r2SCAN+rVV10 predicts that the reaction O-Sn(tBu)(NMe2)2* + NH3 → O-Sn(tBu)(NH2)(NMe2)* + HNMe2 (co-reactant's ligand exchange; following O-H* + Sn(tBu)(NMe2)3 → O-Sn(tBu)(NMe2)2* + HNMe2; the grafted Sn is bonded to one O of the surface) on hydroxylated α-cristobalite SiO2(101) (single silanols, 4.9 OH/nm²) (lateral cell size 1.63 nm²) has a highest occupied level of the slab (after the step, with any gaseous product gone, relative to vacuum) of -5.80 eV, a lowest unoccupied level of the slab (after the step, with any gaseous product gone, relative to vacuum) of -1.59 eV and a change in the cell's outward dipole (after the step, with any gaseous product gone, from the surface before the step) of 0.06 e Å.
transition-state theory on RPBE//r2SCAN+rVV10 predicts that the reaction Ni(CO)4 → Ni(CO)3* + CO* (dissociative adsorption) on pristine Ta(110) surface (lateral cell area of 1.23 nm²) (remark: r2SCAN+rVV10 missed its lab check on barriers) has a log10 of the rate constant of crossing the barrier in s⁻¹ (from the adsorbed state, 100 °C) of 9.2, a log10 of the rate constant of crossing the barrier in s⁻¹ (from the adsorbed state, 200 °C) of 10.0, a log10 of the rate constant of crossing the barrier in s⁻¹ (from the adsorbed state, 300 °C) of 10.6 and a log10 of the rate constant of crossing the barrier in s⁻¹ (from the adsorbed state, 400 °C) of 10.9.